gas-phase DEA pathway of AlCl2(OH) with AlCl2⁻ as the ionic fragment and OH as the neutral fragment by CCSD(T)//ωB97X-D3(BJ) (remark: not checked against measurements) → thermodynamic threshold energy at 0 K 3.13 eV
gas-phase dissociative ionization e⁻ + AsMe2(NCO) → AsMe(NCO) + CH3⁺ + 2 e⁻ by CCSD(T)//ωB97X-D3(BJ) (remark: not checked against measurements) → thermodynamic threshold energy at 0 K 12.53 eV
dissociative electron attachment to gas-phase CF$_{3}$ yielding CF$_{2}$⁻ + F by PBE0-D3(BJ)//ωB97X-D3(BJ) (remark: not checked against measurements) → thermodynamic threshold energy at 0 K 3.54 eV
gas-phase dissociative ionization e⁻ + Hf(OMe)4 → Hf(OMe)3 + OCH3⁺ (rearranged) + 2 e⁻ by B2GP-PLYP-D3(BJ)//ωB97X-D3(BJ) (remark: not checked against measurements) → thermodynamic threshold energy at 0 K 12.34 eV
gas-phase dissociative ionization e⁻ + Mg(NEtMe)(OH) → Mg(OH)⁺ + NEtMe + 2 e⁻ by CCSD(T)//ωB97X-D3(BJ) (remark: not checked against measurements) → thermodynamic threshold energy at 0 K 10.40 eV
gas-phase dissociative electron attachment e⁻ + GaH3(NHMe2) → GaH3⁻ + HNMe2 by ωB97M-V//ωB97X-D3(BJ) (remark: not checked against measurements) → thermodynamic threshold energy at 0 K 0.78 eV
gas-phase electron-impact dissociative ionization e + IrH(CO)$_{4}$ → Ir(CO)$_{4}$⁺ + H + 2e by PBE0-D3(BJ)//ωB97X-D3(BJ) (remark: not checked against measurements) → thermodynamic threshold energy at 0 K 9.99 eV
gas-phase dissociative ionization e⁻ + SnMe3(OCH2CF3) → SnMe2(OCH2CF3) + CH3⁺ + 2 e⁻ by ωB97M-V//ωB97X-D3(BJ) (remark: not checked against measurements) → thermodynamic threshold energy at 0 K 12.71 eV
gas-phase dissociative electron attachment e⁻ + TiCpF → TiF + Cp⁻ by r2SCAN-D4//ωB97X-D3(BJ) (remark: not checked against measurements) → thermodynamic threshold energy at 0 K 2.60 eV
dissociative electron attachment to gas-phase RhBr$_{3}$ yielding RhBr$_{2}$⁻ + Br by ωB97M-V//ωB97X-D3(BJ) (remark: not checked against measurements; a ground state's spin is unsure) → thermodynamic threshold energy at 0 K -1.98 eV
gas-phase ion-pair formation e⁻ + AlMe(OMe)2 → Al(OMe)2⁺ + CH3⁻ + e⁻ by B2GP-PLYP-D3(BJ)//ωB97X-D3(BJ) (remark: not checked against measurements) → thermodynamic threshold energy at 0 K 10.31 eV
dissociative electron attachment to gas-phase SnFBr$_{2}$ yielding SnBr$_{2}$⁻ + F by CCSD(T)//ωB97X-D3(BJ) (remark: not checked against measurements) → thermodynamic threshold energy at 0 K 1.25 eV
the gas-phase dissociative electron attachment e⁻ + Se(SiH3)Cl → Se(SiH3)⁻ + Cl by CCSD(T)//ωB97X-D3(BJ) (remark: not checked against measurements) → thermodynamic threshold energy at 0 K -0.16 eV
the gas-phase dissociative ionization e⁻ + SbO2Cl → SbO2⁺ + Cl + 2 e⁻ by PBE0-D3(BJ)//ωB97X-D3(BJ) (remark: not checked against measurements; a ground state's spin is unsure) → thermodynamic threshold energy at 0 K 12.47 eV
gas-phase electron-impact ion-pair formation CF$_{2}$ICF$_{2}$I + e⁻ → CF$_{2}$I⁺ + CF$_{2}$I⁻ + e⁻, parent molecule: tetrafluoro-1,2-diiodoethane by ωB97M-V//ωB97X-D3(BJ) (remark: not checked against measurements) → thermodynamic threshold energy at 0 K 9.17 eV
the gas-phase dissociative ionization e⁻ + CH2=NH → H2CN⁺ (rearranged) + H + 2 e⁻, parent molecule: methanimine by CCSD(T)//ωB97X-D3(BJ) → thermodynamic threshold energy at 0 K 11.08 eV